| crystal | space group | case | method | remark | result |
|---|---|---|---|---|---|
| β-Si₃N₄ | P6₃/m | Cr-for-Si substitution (Cr_Si) | r²SCAN with HSE06 band edges | this method missed its lab check | highest stable charge 1 e; lowest stable charge -2 e |
| CuAu-ordered Ga₀.₅Al₀.₅As | P-4m2 | Ta at an interstitial site (Taᵢ), an ordered alloy | r²SCAN with HSE06 band edges | a lower state may be missing | highest stable charge 2 e |
| ordered In₀.₁₂₅Al₀.₈₇₅N | Cm | H at an interstitial site (Hᵢ), an ordered alloy | r²SCAN with HSE06 band edges | a lower state may be missing | highest stable charge 1 e; lowest stable charge -1 e |
| ordered In₀.₇₅Al₀.₂₅As | P-43m | Mo at an interstitial site (Moᵢ), an ordered alloy | r²SCAN+rVV10 with HSE06 band edges | a lower state may be missing; a charge may not be stable; a further charge may be stable | highest stable charge 3 e |
| 4H-SiC | - | In-for-Si substitution (In_Si), on the 2b site with 4 C neighbours at a mean 1.89 Å | r²SCAN with HSE06 band edges | a lower state may be missing; a further charge may be stable; this method missed its lab check | highest stable charge 0.00 e; lowest stable charge -1 e |
| Cu₂O | Pn-3m | Si-for-Cu substitution (Si_Cu) | r²SCAN with HSE06 band edges | a further charge may be stable | highest stable charge 1 e; lowest stable charge 0.00 e |
| zinc-blende AlAs | F-43m | Cu at an interstitial site (Cuᵢ) | HSE06 | a lower state may be missing; this method missed its lab check | highest stable charge 1 e; lowest stable charge 0.00 e |
| alpha-SnO | - | Mo-for-Sn substitution (Mo_Sn) | r²SCAN+rVV10 with HSE06 band edges | this method missed its lab check | highest stable charge 1 e; lowest stable charge 0.00 e |
| MgAl₂O₄ spinel | - | Mo-for-Al substitution (Mo_Al) | DD-RSH-CAM | - | highest stable charge 3 e |
| HfO2 | P42/nmc | N on O's site | r²SCAN with HSE06 band edges | a further charge may be stable; this method missed its lab check | highest stable charge 5 e; lowest stable charge -1 e |
| rutile TiO2 | P42/mnm | interstitial Zn | r²SCAN with HSE06 band edges | a lower state may be missing; a further charge may be stable | highest stable charge 2 e; lowest stable charge 0.00 e |
| alpha-quartz GeO2 | P3121 | Ta on Ge's site | r²SCAN with HSE06 band edges | this method missed its lab check | highest stable charge 1 e; lowest stable charge -1 e |